DFT results

BN (F-43m), slip by 1/6[11-2] on (111), in the glide set, with 10×10²⁰ free electrons per cm³ | HSE06 on r2SCAN geometries (remark: not checked against measurements) | γus (normal relaxation only) 3579 mJ/m² | generalized stacking fault energy (GSFE) at the end of the slip path, relaxed only normal to the fault plane 271 mJ/m²
germanium (Fd-3m), γ-line for a rigid shift of 1/2[1-10] on the (111) plane, in the shuffle set, with 10×10²⁰ free electrons per cm³ | HSE06 on r2SCAN geometries (remark: not checked against measurements; the cell has little or no gap) | γus (normal and lateral relaxation) 1116 mJ/m²
TiRu (Pm-3m), γ-line for a rigid shift of 1/2[1-11] on the (110) plane | RPBE on r2SCAN geometries (remark: not checked against measurements) | γus (normal relaxation only) 1648 mJ/m² | generalized stacking fault energy (GSFE) at the end of the slip path, relaxed only normal to the fault plane 1201 mJ/m²
cadmium telluride (F-43m), γ-line for a rigid shift of 1/6[11-2] on the (111) plane, in the glide set, under 2% compressive biaxial strain in the plane | LDA on r2SCAN geometries (remark: not checked against measurements) | γus (normal relaxation only) 636 mJ/m² | generalized stacking fault energy (GSFE) at the end of the slip path, relaxed only normal to the fault plane 13.7 mJ/m²